First-principles data

* MoTiLi2O6 [R3], -3% (11-20) biaxial strain: GGA-PBE hole effective mass (harmonic mean over directions) 2.038 m_0, E<sub>strain</sub> 13.35 meV per atom, average in-plane normal stress (+ tensile, − compressive) -7.127 GPa
* Al<sub>5</sub>BN<sub>6</sub> [R3]: TPSS hole effective mass (harmonic mean over directions) 0.679 m_0
* 6H-zinc monosulfide, -3% isotropic strain within the (0001) plane: GGA-PBE hole effective mass (harmonic mean over directions) 0.429 m_0, E<sub>strain</sub> 18.55 meV per atom, average in-plane normal stress (+ tensile, − compressive) -4.805 GPa; vs experiment: unstrained ZnS (phase not stated): hole mass 0.59 m_e
* WMoSe<sub>4</sub>, nanosheet, in-plane strain: +3%, biaxial: rSCAN hole effective mass (harmonic mean over directions) 2.016 m_0, E<sub>strain</sub> 24.39 meV per atom, avg. in-plane σ<sub>2D</sub> (tension > 0) 4.009 N/m
* Ge<sub>2</sub>SSe [Pmn2<sub>1</sub>]: rVV10 hole effective mass (harmonic mean over directions) 0.372 m_0, Hill shear modulus 16.49 GPa, isotropic Young's modulus in the Voigt–Reuss–Hill (VRH) scheme 41.52 GPa, Voigt-Reuss-Hill Poisson ratio ν<sub>VRH</sub> 0.259
* In<sub>2</sub>GaSe<sub>3</sub>, nanosheet, uniaxial strain ε<sub>xx</sub> = +0.5%, x ∥ shortest lattice vector: WC hole effective mass (harmonic mean over directions) 2.924 m_0
* BaPb<sub>2</sub>Ti<sub>3</sub>O<sub>9</sub> [Cmmm]: r²SCAN hole effective mass (harmonic mean over directions) 0.647 m_0
* Mo<sub>4</sub>S<sub>2</sub>SeTe<sub>5</sub> [Pm]: LDA hole effective mass (harmonic mean over directions) 1.413 m_0
* WMoS<sub>2</sub>Te<sub>2</sub>, nanosheet, in-plane strain: +3%, biaxial: GGA-PBEsol (remark: doubtful) hole effective mass (harmonic mean over directions) 0.484 m_0
* Li<sub>2</sub>VCo<sub>3</sub>O<sub>8</sub> [R3m]: GGA-PBE (remark: doubtful) hole effective mass (harmonic mean over directions) 5.225 m_0
* LiAlCr<sub>4</sub>S<sub>8</sub> [F-43m]: GGA-PBE hole effective mass (harmonic mean over directions) 2.289 m_0, maximum local spin moment 2.910 μ_B
* In<sub>3</sub>GaTe<sub>4</sub>, nanosheet, in-plane strain: +3%, biaxial: LDA (remark: doubtful) hole effective mass (harmonic mean over directions) 1.263 m_0
* K<sub>3</sub>LiCr<sub>2</sub>O<sub>8</sub> [P-3m1]: PBE+U (remark: doubtful) hole effective mass (harmonic mean over directions) 3.649 m_0
* HfZr2TiO8 [C222]: revTPSS (remark: doubtful) hole effective mass (harmonic mean over directions) 2.808 m_0
* TiHfO4 [Cmmm], +1.6% biaxial strain in the (001) plane, other dimensions held: GGA-PBEsol hole effective mass (harmonic mean over directions) 2.235 m_0, E<sub>strain</sub> 7.935 meV per atom, average in-plane normal stress (+ tensile, − compressive) 7.052 GPa
* Sc<sub>4</sub>Se<sub>3</sub>Te<sub>3</sub>, nanosheet: GGA-PBE hole effective mass (harmonic mean over directions) 0.225 m_0
* KCuAgI<sub>3</sub> [Pmm2]: PW91 hole effective mass (harmonic mean over directions) 0.740 m_0
* cubic perovskite caesium cadmium fluoride [Pm-3m], (111) biaxial strain, ε<sub>∥</sub> = +3%, ε<sub>⊥</sub> = 0: GGA-PBE (remark: doubtful) hole effective mass (harmonic mean over directions) 1.230 m_0
* plumbous oxide, nanosheet: GGA-PBE hole effective mass (harmonic mean over directions) 1.714 m_0
* KLaTi2O6 [Amm2]: GGA-PBE (remark: doubtful) hole effective mass (harmonic mean over directions) 1.279 m_0
* spinel magnesium chromite, uniaxial strain ∥ [111]: -0.8%: GGA-PBEsol (remark: not the ground state) hole effective mass (harmonic mean over directions) 3.090 m_0, maximum local spin moment 2.835 μ_B, E<sub>strain</sub> 0.566 meV per atom, axial stress under uniaxial loading (tensile positive) -1.970 GPa; vs experiment: unstrained MgCr2O4 (Fd-3m): ordered moment 2.63 μB (for Cr, 4.2 K)
* Ge<sub>3</sub>Si<sub>3</sub>N<sub>8</sub> [Pm]: r²SCAN hole effective mass (harmonic mean over directions) 1.311 m_0
* InAl2P2As [P3m1]: LDA hole effective mass (harmonic mean over directions) 0.220 m_0, Hill shear modulus 40.30 GPa, isotropic Young's modulus in the Voigt–Reuss–Hill (VRH) scheme 102.9 GPa, c<sub>11</sub> 137.2 GPa, c<sub>12</sub> 49.05 GPa
* BaSrZr2O6 [Pmm2]: GGA-PBE (remark: doubtful) hole effective mass (harmonic mean over directions) 1.462 m_0